DFT results

H_i defect in amorphous In-Ga-Zn oxide, cation ratio In:Ga:Zn = 1:2:1, 171-atom sample no. 7, Fermi level at the conduction band minimum, against ½H2 / HSE (remark: a learned potential made the glass; not checked against measurements; includes a lasting rearrangement of the glass) / energy of formation at the most favourable site as a hydroxyl group with two neighbouring trapped electrons (charge -1) 0.34 eV
β-Si3N4(0001) with NH2 and NH coverages of 6.0 and 6.0 nm⁻², band of the symmetric N-H stretch of NH2 bonded to Mo (one mode per cell) at the reacting site after the step N-MoCl4* + NH3 → N-MoCl3(NH2)* + HCl (earlier: MoCl5 binds at N-H and loses Cl as HCl; one surface proton had also moved), 1.5 nm² cell / rev-vdW-DF2 (remark: the product may have lower forms) / ⟨d⟩ of the stretching bonds 1.023 angstrom
asymmetric 61-degree grain boundary with boundary planes (-5 5 -2) and (-1 1 1) in theta-phase CuAl2 / r²SCAN (remark: not checked against measurements; sensitive to the k-points) / GB energy 0.25 J/m2
Si(100)-(2×1), with one OH and one H on each dimer, and every OH on the same side of the row, O atom (bonded to 2 Si of the surface) of reacted RuO4 (split into O2Ru (on Si) and 2 × O (on Si)), coverage 0.85 per nm² / r²SCAN+rVV10 (remark: other products may be lower) / distance from O to the nearest surface Si atom 1.66 angstrom / distance from O to the farthest surface Si atom bonded to it 1.67 angstrom / vertical position with respect to the top non-H surface atom prior to adsorption -1.5 angstrom
TaH3* on the N-terminated ε-TaN(10-11) surface / rev-vdW-DF2 (remark: this method missed its lab check) / reaction energy for formation from Ta(s) and H2(g) -1.17 eV
bare TiN(100) surface, surface Ti atom (bonded to 5 N, and to O of the adsorbate; 0.1 Å below the adsorbate-free surface's top heavy atom) beside intact adsorbed MeOH, coverage 0.86 per nm² / r²SCAN on r²SCAN+rVV10 geometries / Q_Bader of Ti (ground state) 1.87 e / atoms-in-molecules (AIM) charge on Ti with the core vacancy present and its charge counted 1.49 e
cleavage of the Ge–Si bond by aqueous OH⁻ in the GeH(GeH3)2-SiH3 cluster model of SiGe, 3 further explicit waters, etchant at 1 mol/L, direct path with no adduct / r²SCAN-D4/SMD//B3LYP-D4 (remark: this method missed its lab check; ωB97M-V's barriers for Ge and SiGe are far above those from measured etch rates) / Δ‡G at 25 °C (greatest increase from the reactants or any preceding local minimum) 126.0 kJ/mol / log10(k_Eyring/s⁻¹) per bond at 25 °C with 1 mol/L etchant -9.3
wurtzite ZnO containing 25 at.% beryllium relative to total cations, (0001) film at -2% biaxial strain, one quasi-random Zn36Be12O48 cell / r²SCAN (remark: not checked against measurements; linear only in small strains) / kt² 1.5 %
TiO2 (rutile), (111) film clamped to the lattice of MoO2, space group C2/c, the ideal rutile cell's axes a ≤ b, single domain at 0 K and fixed strain / LDA (remark: the same calculation in r2SCAN+rVV10 missed its lab check; undoped rutile TiO2 comes out much too soft) / secant permittivity along the film normal between ±1 MV/cm 101 / out-of-plane polarization change ΔP⊥ under an applied field of 1 MV/cm 8.86 μC/cm² / capacitive energy density at 1 MV/cm (E ⊥ film plane) 4.37 J/cm³
gas-phase reaction V(SiH3)Cl3 → VCl3 + SiH3 / a collision-limit estimate on PBE0-D3(BJ) (remark: not checked against measurements) / upper-limit estimate of log10(k∞ / s⁻¹) at T = 200 °C 3.3 / upper-limit estimate of log10(k∞ / s⁻¹) at T = 300 °C 5.8 / upper-limit estimate of log10(k∞ / s⁻¹) at T = 400 °C 7.6
gaseous SiMe(OEt), name: ethoxo(methyl)silicon / ωB97X-D3(BJ) / E_ZPE 2.920 eV
orthorhombic AuTe2I (Pmma), r2SCAN structure, axes b < c < a / r²SCAN with spin–orbit coupling + Boltzmann transport with a constant mean free path (remark: the same calculation in r2SCAN missed its lab check; without dispersion, so weakly bound layers or chains may lie too far apart; its Fermi surface is small, so slight doping could change this greatly; so anisotropic that a polycrystal's value can lie far from the mean) / nH(295 K) from the magnitude of the mean Hall coefficient 0.0577 ×10²² cm⁻³ / Hall mobility per nm of mean free path at 295 K 6.28 cm² V⁻¹ s⁻¹
Ru in place of one Si atom in the top plane of the Mo/Si-terminated tetragonal MoSi2(110) surface / rev-vdW-DF2 (remark: this method missed its lab check on pure metals) / energy to replace one silicon atom with ruthenium using the elemental solids as reservoirs 0.21 eV / segregation energy relative to the equivalent site 4.5 Å below the surface (negative if this site is favored) -2.92 eV
amorphous indium gallium zinc oxide with an atomic ratio of In:Ga:Zn = 10:1:1, O atom (bonded to 2 In and 2 Zn; 3.56 Å from the defect) at an O vacancy holding two H (charge +2; as one H on metal and a hydroxyl; the missing O was bonded to 3 In and 1 Zn; nearest metals In at 1.9 Å, In at 2.3 Å, Zn at 2.6 Å, In at 2.8 Å and In at 3.4 Å) / r²SCAN (remark: such values missed their lab check; a learned potential made the glass) / NQCC C_Q for ¹⁷O 2.13 MHz / EFG tensor asymmetry 0.32
amorphous indium gallium zinc oxide with an atomic ratio of In:Ga:Zn = 2:1:3, Ga atom (bonded to 4 O; 3.90 Å from the defect) at interstitial H (charge +1; as a hydroxyl; nearest metals Zn at 2.5 Å, Zn at 2.5 Å, In at 2.7 Å, Zn at 2.7 Å and In at 3.0 Å) / HSE06 on r²SCAN geometries (remark: such values missed their lab check; a learned potential made the glass) / ⁷¹Ga QCC (C_Q) -8.3 MHz
reaction W(CH3NCH2)(N(CH3)2)* → W(N(CH3)2)* + CH3NCH2* on W(110) / RPBE//rev-vdW-DF2 (remark: this method puts whole depositions too far uphill) / energy change of the surface reaction, each species adsorbed on its own 0.59 eV